Simulation summary

ScTlSe2O8 (space group P-3m1)
functional: MACE-MPA-0 (machine-learned potential)
enthalpy of formation: -1.49 eV/atom

AgCdInSe3 (space group Cm), Cm ordering, 57% unlike pairs
functional: HSE06 hybrid DFT
enthalpy of formation: -0.60 eV/atom